Simulation summary

compound & symmetry & case & method & result \\
\hline
InZr4C3 & No. 194 & - & DFT (r2SCAN) & bulk modulus K 160 GPa \\
SrSiAs2 & No. 122 & - & hybrid DFT (HSE06) & calculated min. direct gap 1.71 eV; bandgap calculated with spin–orbit coupling (SOC) 1.39 eV \\
Sc3CsO2N2(0 0 1) & No. 11 & - & r2SCAN+rVV10 & WF 1.78 eV \\
thorium pyrophosphate (ThP2O7) & No. 29 & (0 1 0) surface & DFT (r2SCAN) & specific surface energy 0.36 J m⁻² \\
Cu3Cd2Ge & P4132 & - & DFT (r2SCAN) & bulk modulus K 107 GPa \\
HfY2O5 & No. 15 & - & hybrid DFT (HSE06) & calculated min. direct gap 6.41 eV; crystal density 6.43 g cm⁻³; decomposition energy (negative if stable) 61 meV atom⁻¹ \\
Ge2AsTe3I & No. 166 & - & r2SCAN+D4 & barrier height for layer gliding 0.93 meV/Å^2; interlayer sliding barrier (at the harder gap if there are two) 1.87 meV/Å^2 \\
TiFe2BiLa2Ca2KO12 & No. 2 & - & DFT (r2SCAN) & crystal density 5.56 g cm⁻³; atomisation energy per atom 5.73 eV/atom \\
AsP3 & P21/m & - & r2SCAN+rVV10 & net spin moment 0.00 Bohr magnetons per atom \\
Zn2MgCl6 & No. 162 & - & hybrid DFT (HSE06) & calculated min. direct gap 6.12 eV \\
PaSi4N7 & No. 216 & - & DFT (r2SCAN) & atomic volume 12.5 Å³ per atom \\
In3Rh5 & No. 65 & - & DFT (r2SCAN) & net spin moment 0.00 Bohr magnetons per atom \\